DFT results

Within DFT-PBEsol, Cu1 Mn2 S4 Sn1 (I-42m, #121) is found to have an atomic volume of 20.4 Å³ per atom.
Fe4 Ga1 Ir2 Sn1 (P-4m2, #115) (keeping the Fe4Ir2GaGe lattice) was studied in DFT-PBEsol, where its magnetization M equals 1.19 μB/atom.
Nb1 Sb1 Zr2 (P4/mmm, #123) was studied in optB88-vdW, where its calculated band gap equals 0.00 eV.
Within DFT-PBE, B5 C2 Tb3 V1 (Cmcm, #63) is found to have an atomic volume of 11.4 Å³ per atom.